[r²SCAN+D3(BJ)] titanium chloride TiCl2 [Fmm2, #42], two-dimensional crystal, 4 ML: E_vac − E_VBM = 4.3 eV
[GGA-PBEsol] barium calcium fluoride Ba2CaF6 [Immm, #71], (010) surface plane, 5.9-Å-thick slab: E_vac − E_VBM = 7.9 eV